Within SCC-DFTB (tight binding), BC8 C (+2.4% biaxial strain in the (110) plane, other dimensions held) is found to have a calculated direct gap E_g,dir of 3.949 eV. In experiments on unstrained C (diamond, Fd-3m), the smallest direct gap is 7.3 eV (Γ25'v to Γ15c).

ordered CdSe₀.₇₅Te₀.₂₅ (P3m1) was studied in r2SCAN meta-GGA, where its lowest zone-centre optic mode frequency (negative when imaginary) equals 24.72 cm⁻¹.

Within DFT (PBE), ZrTa7Si8 (Pmmm) (remark: doubtful: it includes the strain energy of another functional's geometry) is found to have a heat of formation of -0.26 eV atom⁻¹.

CrS₄V (P6̄m2) (+2.25% shear strain between [11-20] and [0001]) was studied in DFT-LDA, where its net magnetization equals 0.00 Bohr magnetons per atom.

CuNi₂O₄ (Fd3̄m) was studied in WC (remark: doubtful), where its DOS near E_F (about ±0.4 eV) equals 0.541 states/eV per atom and its spin polarisation near the Fermi level equals 49.42 %.

Within DFT (PBE), Br₅Cl₅Cs₂Sn₄ (Cm) is found to have an average volume per atom of 35.9 A^3/atom.

Within RPBE, NbNi₂Sc (Pm) (remark: doubtful: it includes the strain energy of another functional's geometry) is found to have a heat of formation of -0.29 eV atom⁻¹.

NiAl2 (P-3m1) (+1.5% biaxial strain in the (0001) plane) was studied in DFT-LDA, where its DOS near E_F (about ±0.2 eV) equals 0.428 states/eV per atom.

A two-dimensional (2D) nanosheet of S₅SeSn₃ was studied in DFT (PBE) (remark: doubtful), where its CBM depth below vacuum equals 5.07 eV.

AlB₅P₆ (Amm2) was studied in vdW-DF-cx, where its DOS near E_F (about ±0.4 eV) equals 0.062 states/eV per atom.

InGaSb2 (P3m1) (-2% biaxial strain in the (0001) plane) was studied in PET-OMat-S (machine-learned potential), where its strain energy equals 7.549 meV/atom and its mean in-plane normal stress in the tension-positive convention equals -1.872 GPa.

A two-dimensional (2D) nanosheet of ordered Cd₀.₇₅Zn₀.₂₅I₂ was studied in HSE06@PBE, where its calculated bandgap energy equals 3.19 eV.

Within PET-OMat-S (machine-learned potential), IrO₄W (Cmmm) (-2.4% uniaxial strain along [010]) is found to have an average volume per atom of 11.3 A^3/atom.

Br₃Cs₂I₃Nb₂ (Amm2) (-0.5% biaxial strain in the (001) plane) was studied in SevenNet-l3i5 (machine-learned potential) (remark: without LO-TO splitting), where its highest-frequency Γ mode without LO–TO splitting equals 289 cm⁻¹.

Within GFN1-xTB (tight binding), gamma-CuBr (F-43m) (+2% uniaxial strain along [111], other dimensions held) is found to have a strain energy of 2.210 meV/atom and a σ (uniaxial, tension positive) of 1.439 GPa.

Si₆TaTiW (P2) was studied in r2SCAN meta-GGA, where its average volume per atom equals 13.9 A^3/atom.